Simulation summary

## orthorhombic La2Cu2O5 (lanthanum copper oxide) [Pbam], (010) facet, d_slab = 15.6 Å
MACE-MPA-0 (machine-learned potential) results
surface energy γ: 0.5 J/m2

## Mn2Ge [P63/mmc], (10-10) surface, 3.6 Å film
r2SCAN results
remark: doubtful: it includes the strain energy of another functional's geometry
surface energy γ: 1.2 J/m2

## Nb2PdSi2 [P4/mbm], (100) surface, 9.6 Å film
vdW-DF2 results
remark: doubtful: it includes the strain energy of another functional's geometry
surface energy γ: 1.8 J/m2

## tetragonal Au3Ag intermetallic [I4/mmm], (100) facet, d_slab = 4.1 Å
mBEEF results
remark: doubtful: it includes the strain energy of another functional's geometry
surface energy γ: 0.9 J/m2

## monoclinic Ga2I3 (gallium iodide) [P21/c], (100) facet, d_slab = 12.8 Å
PBEsol results
surface energy γ: 0.1 J/m2

## orthorhombic Mo3GeSi5 [Imm2], (010) facet, d_slab = 14.4 Å
PET-OMAD-S (machine-learned potential) results
surface energy γ: 2.7 J/m2

## tetragonal Mg4VO5 (magnesium vanadium oxide) [I4/m], (001) facet, d_slab = 6.4 Å
r2SCAN results
remark: not the ground state
surface energy γ: 1.1 J/m2

## tetragonal Pt4Au intermetallic [I4/m], (101) facet, d_slab = 10.0 Å
PET-OMAD-S (machine-learned potential) results
surface energy γ: 1.9 J/m2